- FeSe (space group Cmme): rev-vdW-DF2 D(E) averaged from about 0.4 eV below to about 0.4 eV above EF 0.661 states/eV per atom, largest single-site spin moment (m_max) 1.365 Bohr magnetons
- delafossite ScCuO2 (space group R-3m), at 1.5 GPa: AM05 electron band mass 0.66 m₀